[r2SCAN, with a whole hole] rhombohedral Rb2LiAlH6 in No. 166, element: Li, hole: whole: first inflection of the Li K edge with a whole hole = 58.90 eV, first peak of the Li K edge with a whole hole = 59.40 eV, cross-section at the first peak of the Li K edge with a whole hole = 14.38 Mb, tallest peak of the Li K edge with a whole hole = 59.40 eV